| crystal | symmetry | system | theory | result |
|---|---|---|---|---|
| Tl2LiGaF6 | Fm-3m | - | DD-r2SCANH | computed band gap E_g 6.80 eV |
| Hf₃NbC₂Si₂ | P3̄m1 | ordered P3̄m1 structure with 17% unlike-atom pairs | r2SCAN meta-GGA | volumetric mass density 9.819 g/cm³; mean NN distance 2.376 Å; lattice parameter a 3.235 Å; c lattice constant 26.45 Å |